Computed values

We ran hybrid DFT (HSE06) on BaCdPF (space group #129) and found that its computed band gap is 1.87 eV.
We ran DFT (r2SCAN) on Cs3KGe (space group #217) and found that its bulk modulus B is 3 GPa.
We ran r2SCAN0, of the electrons alone, at long wavelengths on Cs2PbF6 (space group P-3m1) and found that its double refraction is 0.023 and its refr. index is 1.491.
We ran DFT (r2SCAN) on PbGa2Al3TaO11 (space group #186) and found that its D_calc is 6.86 g/cm^3, its energy relative to the most stable decomposition products is 13 meV per atom and its E_coh per atom is 5.97 eV/atom.
We ran DFT (r2SCAN) on Ti4NbN3 (space group #63) and found that its net magnetic moment μ is 0.00 μB/atom.
We ran DFT (r2SCAN) on LiNb5C4O2 (space group #164) and found that its D_calc is 7.00 g/cm^3, its energy relative to the most stable decomposition products is 73 meV per atom, its E_coh per atom is 7.05 eV/atom and its DOS at E_F is 0.31 per eV per atom.
When MnGeO4 (space group #47) is calculated with DFT (r2SCAN) (remark: without scattering by spins), the r2SCAN-BTE κ_l ∥ a at 300 K is 32.62 W m-1 K-1, the b-axis κ_l at T = 300 K obtained by solving the BTE with the r²SCAN functional is 33.09 W m-1 K-1, the c-axis phonon thermal conductivity κ_ph at T = 300 K (Boltzmann transport equation, r²SCAN meta-GGA) is 60.67 W m-1 K-1, the κ_L (avg., isotopically pure, 300 K, r2SCAN-BTE) is 43.50 W m-1 K-1 and the κ_L along the highest-κ direction at 300 K (r2SCAN, BTE) is 60.67 W m-1 K-1.
We ran vdW-DF3-opt2 on YC (space group #12) and found that its D_calc is 4.72 g/cm^3, its energy relative to the most stable decomposition products is 85 meV per atom and its DOS at E_F is 0.66 per eV per atom.
We ran DFT (r2SCAN) on ZnWN2 (space group #186) (temperature: 300) and found that its 4ph scattering rate Γ_4ph normalised by the total rate for heat-carrying modes at 300 K (BTE with r2SCAN force constants) is 10.6 % and its phonon mean free path at 50% cumulative lattice thermal conductivity at 300 K (BTE, r2SCAN) is 44.5 nm.
We ran hybrid DFT (HSE06) on ordered SnTe0.2S0.8 (space group #9) and found that its computed band gap is 1.41 eV.
When Nb2MoSe (space group #129) is calculated with DFT-PBEsol, the D_calc is 8.43 g/cm^3, the energy relative to the most stable decomposition products is 97 meV per atom and the DOS at E_F is 0.71 per eV per atom.
When Ba3BiN (space group P63/mmc) is calculated with DFT (r2SCAN), the bulk modulus B is 27 GPa.